stack of 6 MoS2 monolayers in AbA BcB CaC BcB CaC BcB order, site order: bottom to top, uppercase = anion by r2SCAN+rVV10 (remark: not checked against measurements) -> layer 5 contribution to the CBM (layers counted from the bottom) 0.00 %, layer 6 contribution to the CBM (layers counted from the bottom) 0.00 %